Calculated properties

| Compound | Space group | Case | Functional | Remark | E_form [eV] |
|---|---|---|---|---|---|
| SrCuSb | P63/mmc | neutral Cu interstitial (Cu_{i}), supercell size: 24 atoms, reference: pure elements | DFT-r2SCAN | doubtful: it includes the strain energy of another functional's geometry | 2.1 |
| Mg2CdZn2O5 | Cm | neutral Zn vacancy (site 1 of 2), 30-atom cell, from the pure elements | MACE-MPA-0 (machine-learned potential) | - | 4.6 |
| ScRuP | P-62m | neutral missing Sc atom (v_{Sc}), supercell size: 27 atoms, reference: pure elements | DFT-PBE | doubtful: it includes the strain energy of another functional's geometry | 3.3 |
| zinc telluride (ZnTe) | I-4m2 | neutral Te-on-Zn antisite (Te_{Zn}), Te-rich chemical potentials, 32 atoms per supercell, biaxial ε_∥ = -1% in (001) | WC | doubtful: it includes the strain energy of another functional's geometry | 1.6 |
| Hf2CN | C2/m | neutral Hf vacancy (site 2 of 3), 24-atom cell, from the pure elements | DFT-r2SCAN | doubtful: it includes the strain energy of another functional's geometry | 6.3 |
| CdMgTe2 | P3m1 | neutral missing Te atom (v_{Te}) (next to 3 Cd and 1 Mg), supercell size: 36 atoms, reference: pure elements | PBE+D3(BJ) | doubtful: it includes the strain energy of another functional's geometry | 2.6 |
| Pb3C2Ge | P3m1 | neutral missing Pb atom (v_{Pb}) (next to 1 C), supercell size: 24 atoms, reference: pure elements | DFT-PBE | - | -0.4 |
| hafnium nitride iodide (HfNI) | - | neutral missing Hf atom (v_{Hf}) in a sheet, -2% equibiaxial in-plane strain on a 24-atom cell, with the pure elements as reservoirs | DFT-PBEsol | - | 9.3 |
| In3Al2P3As2 | Cm | neutral missing In atom (v_{In}) (site 1 of 3), supercell size: 30 atoms, reference: pure elements | DFT-r2SCAN | - | 4.4 |
| Sn2GeSiO8 | Cmmm | neutral H interstitial (H_{i}), supercell size: 24 atoms, reference: pure elements | MACE-MPA-0+D3(BJ) (machine-learned potential) | - | 0.1 |
| Na2MoO4 | Fd-3m | neutral Mo vacancy, 28-atom cell, from the pure elements | DFT-r2SCAN | - | 17.4 |
| magnesium metagermanate (MgGeO3) | C2/m | neutral missing O atom (v_{O}) (site 3 of 3), supercell size: 30 atoms, reference: pure elements | DFT-PBE | - | 3.4 |
| Ga8Te2Se5S | Pm | neutral S interstitial, 32-atom cell, from the pure elements | PBE+D3(BJ) | - | 1.2 |
| BaSrGe2O6 | P4/mmm | neutral missing Ge atom (v_{Ge}), supercell size: 40 atoms, reference: pure elements | DFT-PBEsol | doubtful | 8.0 |
| CuAu-ordered InGaSb2 | - | neutral missing In atom (v_{In}), supercell size: 32 atoms, reference: pure elements | DFT-PBEsol | doubtful | 1.5 |
| In2GaAl2Sb5 | Cm | neutral In-on-Sb antisite (next to 3 Al and 1 In), 30-atom cell, from the pure elements | DFT (LDA) | doubtful: it includes the strain energy of another functional's geometry | 1.7 |
| WIrO6 | P4/mmm | neutral W-on-Ir antisite (W_{Ir}), supercell size: 32 atoms, reference: pure elements | DFT-PBEsol | - | -6.5 |
| TaWS3Se | P3m1 | neutral W-on-Ta antisite (W_{Ta}), supercell size: 24 atoms, reference: pure elements | PBE+D3(BJ) | - | 0.7 |
| Hf2GaSb3 | P-4m2 | neutral missing Hf atom (v_{Hf}), supercell size: 24 atoms, reference: pure elements | PET-OMat-S (machine-learned potential) | - | 3.0 |
| NbV3O8 | Cmmm | neutral O vacancy (site 2 of 3), 24-atom cell, from the pure elements | DFT-PBEsol | - | 4.5 |
| W2S3Se | P3m1 | neutral missing S atom (v_{S}) (site 1 of 3), supercell size: 24 atoms, reference: pure elements | PET-MAD-S 1.6+D3(BJ) (machine-learned potential) | - | 4.0 |
| Sn2GeSi5 | Cmm2 | neutral Ge-on-Sn antisite (Ge_{Sn}), supercell size: 32 atoms, reference: pure elements | DFT-r2SCAN | - | -0.3 |
| WMo2S6 | - | neutral missing S atom (v_{S}) in a sheet, supercell size: 36 atoms, reference: pure elements | r²SCAN+D3(BJ) | - | 3.2 |
| KFeSe2 | C2 | neutral missing Se atom (v_{Se}), supercell size: 32 atoms, reference: pure elements | DFT-PBEsol | - | 2.1 |
| ScInGaN3 | P3m1 | neutral In-on-Ga antisite (In_{Ga}), supercell size: 24 atoms, reference: pure elements | DFT (LDA) | doubtful: it includes the strain energy of another functional's geometry | 0.5 |
| rock salt titanium mononitride | Fm-3m | neutral missing N atom (v_{N}), in the titanium-rich limit, using a cell of 32 atoms | DFT-PBEsol | - | -1.0 |
| Ta3NbTi2C6 | Pm | neutral N interstitial, 24-atom cell, from the pure elements | PET-OMat-S (machine-learned potential) | - | 3.9 |
| Ga4AsPSb2 | Pm | neutral P interstitial (P_{i}), supercell size: 32 atoms, reference: pure elements | PET-OMat-S+D3(BJ) (machine-learned potential) | - | 1.8 |
| InGaNAs | P3m1 | neutral O interstitial (O_{i}), supercell size: 36 atoms, reference: pure elements | DFT (LDA) | doubtful: it includes the strain energy of another functional's geometry | -1.1 |
| CdHgTe2 | R3m | neutral missing Hg atom (v_{Hg}) (site 2 of 2), supercell size: 32 atoms, reference: pure elements | PET-MAD-S 1.6 (machine-learned potential) | - | 1.6 |
| Sn3PtSe8 | P-3m1 | neutral Sn interstitial, 36-atom cell, from the pure elements | DFT (LDA) | doubtful: it includes the strain energy of another functional's geometry | -0.4 |
| InGaSc2N4 | P3m1 | neutral missing Sc atom (v_{Sc}) (site 2 of 2), supercell size: 32 atoms, reference: pure elements | DFT-r2SCAN | - | 10.5 |